First-principles data

TaSnS2 (P63/mmc); DFT (PBE); B0: 73 GPa
NiAsSe (P213); r2SCAN meta-GGA; B0: 109 GPa
CrScF6 (P21/c); r²SCAN+U; B0: 20 GPa
Zr3V5N4 (Pmm2); DFT (PBE); B0: 212 GPa
ReCsF5 (C2/m); r2SCAN meta-GGA; B0: 27 GPa
Ni2SbTe2 (P63/mmc); r2SCAN meta-GGA; B0: 39 GPa
NaAl2F7 (Imma); r2SCAN meta-GGA; B0: 57 GPa
Ni4ZrB (P6/mmm); r2SCAN meta-GGA; B0: 212 GPa
Tl2La2Ti3O10 (C2/m); r2SCAN meta-GGA; B0: 72 GPa
Rh3Y (R-3m); DFT (PBE); B0: 166 GPa
Hg5Pt3Rb (P6/mmm); r2SCAN meta-GGA; B0: 79 GPa
CrSiP2N6 (Cm); r2SCAN meta-GGA; B0: 261 GPa
Ti2ClF5 (C2/m); r²SCAN+rVV10; B0: 31 GPa
OsReCr2B2 (Fmm2); r2SCAN meta-GGA; B0: 279 GPa
wurtzite MgTe; r2SCAN meta-GGA; B0: 37 GPa
NbMg3B6 (R3m); r2SCAN meta-GGA; B0: 147 GPa